α-quartz-type gallium arsenate was studied in HSE06, where its minimum direct CB1–CB2 splitting near the CBM (HSE06, up to 5 eV) equals 1.36 eV.
Mg3Se2S [Cc] was studied in HSE06, where its minimum direct CB1–CB2 splitting near the CBM (HSE06, up to 5 eV) equals 1.58 eV.